{"compound": "La2Ag3SnSe6", "space_group": "C2/m", "method": "r²SCAN+rVV10", "formation enthalpy [eV atom⁻¹]": -1.05}